Calculated properties

| Crystal | Symmetry | Case | Method | Remark | Result | experimental value |
|---|---|---|---|---|---|---|
| M-type LuTaO4 | C2/c | Re substituting for Lu, 12.5% Re | r2SCAN | - | total magnetization of the cell 2 μB | - |
| AlPO4 | Cmcm | - | B3LYP | - | calculated largest eigenvalue gap in the neighborhood of the Fermi level 7.635 eV; calculated energy separation between the highest filled and lowest empty states 7.635 eV | AlPO4 (phase not stated): optical gap 8.1 eV |
| PdNi2AuIn6 | Pm | - | PBEsol | - | electronic DOS in a window of about ±0.4 eV centered on the Fermi energy 0.275 states/eV per atom | - |
| CdIn4Sb4S | R3m | (11-20) surface, 4.5 Å film | r2SCAN | - | average nearest-neighbor distance 2.686 Å; extent of the slab's atomic coordinates along the surface normal 3.131 Å; shortest interatomic distance 2.455 Å | - |
| (100)-oriented tetragonal CaRh₂Ge₂ surface | P4/nmm | slab thickness = 8.4 Å | r2SCAN | - | calculated band-gap energy 0.00 eV | - |
| (001)-oriented tetragonal MgCuP surface | P4/nmm | slab thickness = 18.3 Å | LAK | - | ionization potential 3.06 eV | - |
| (010)-oriented orthorhombic tungsten diarsenide surface | Cmc2₁ | slab thickness = 11.7 Å | PBEsol | - | surface energy γ 1.23 J m⁻² | - |
| tetragonal Pd₂AgCu₅ | I4/mmm | point defect Ga_Cu (next to 2 Ag, 6 Cu and 4 Pd), 1-in-20 replacement | r²SCAN+rVV10+SOC | - | electronic DOS in a window of about ±0.4 eV centered on the Fermi energy 0.294 states/eV per atom | - |
| Rb2InBiI6 | Fm-3m | - | r2SCAN | - | hole effective mass (harmonic mean over directions) 0.042 m0 | - |
| NiBi₂F₈ | - | two-dimensional crystal | r²SCAN+rVV10 | - | maximum site-projected spin moment 1.750 μB | - |
| cubic Ti₃HfCN₃ | Pm3̄m | point defect Sn_Hf, 1-in-4 replacement | PBEsol | - | electronic DOS in a window of about ±0.4 eV centered on the Fermi energy 0.376 states/eV per atom | - |
| GdAl3C3 | P63/mmc | - | MVS | - | electronic DOS in a window of about ±0.4 eV centered on the Fermi energy 0.028 states/eV per atom; spin polarization near the Fermi level 74.02 %; maximum site-projected spin moment 6.772 μB | - |
| Ru2Ni3PtAl6 | P4/mmm | Fe substituting for Ru, 1 in 8 | r2SCAN | - | electronic DOS in a window of about ±0.4 eV centered on the Fermi energy 0.380 states/eV per atom | - |
| Cu4In3Sn | Pmm2 | neutral Sn vacancy, 32-atom cell, from the pure elements | PBEsol | - | defect formation enthalpy ΔH_f 1.58 eV | - |
| Au2SiSb5Se6 | Cm | far pair | PET-OMat-S (machine-learned potential) | doubtful: the cells may differ in a second way, such as a distortion that only some of them made, so their differences needn't come from the stated change | pairwise interaction energy ΔE_int (positive = repulsive) 0.118 eV | - |
| tetragonal MnFe₂Al | I4/mmm | point defect As_Al, 1-in-8 replacement | PBEsol+DMFT | - | long-time d-shell moment in the paramagnet (maximum over sites) 2.696 μB; maximum short-time (τ = 0) d-shell moment 3.093 μB | - |